Simulation summary

TiI4 on clean W(110), adsorbed without dissociation, 0.88/nm² by vdW-DF2 (remark: partly dissociated, with a bond stretched by over 18%; at best metastable, as a reacted form is lower in r2SCAN+rVV10) → length of the shortest adsorbate-to-surface Ti-W bond 2.65 Å